First-principles data

GaN, manganese dopant on a gallium site (Mn_Ga), charge +1, spin 3/2, about Cs symmetry, nucleus: Ga with 4 N at 1.93 to 2.00 Å, 3.2 Å from the atom with the most spin, mean of 2 alike
functional: DD-PBE0 on HSE06 geometries
remark: the isotropic part lacks core polarization
⁶⁹Ga isotropic hyperfine coupling: 21.8 MHz
dipolar hyperfine coupling T(⁶⁹Ga) (A∥ = A_iso + 2T): 1.61 MHz

beta-Ga2O3 (C2/m), In on Ga's site next to Zn on Ga's site, charge 0, spin 1/2, on the Ga site with 4 O at a mean 1.84 Å and the Ga site with 6 O at a mean 2.00 Å, about Cs symmetry, nucleus: Ga with 4 O at 1.83 to 1.87 Å, 4.44 Å from the atom with the most spin, mean of 2 alike
functional: PBEsol on HSE06 geometries
remark: the isotropic part lacks core polarization
⁶⁹Ga isotropic hyperfine coupling: -6.87 MHz
dipolar hyperfine coupling T(⁶⁹Ga) (A∥ = A_iso + 2T): 0.59 MHz

GaAs, sodium dopant on a gallium site (Na_Ga), charge -1, spin 1/2, about C3v symmetry, nucleus: Ga with 4 As at 2.41 to 2.47 Å, 6.71 Å from the atom with the most spin, mean of 3 alike
functional: HSE
remark: the isotropic part lacks core polarization
⁶⁹Ga isotropic hyperfine coupling: 1.93 MHz
dipolar hyperfine coupling T(⁶⁹Ga) (A∥ = A_iso + 2T): 1.45 MHz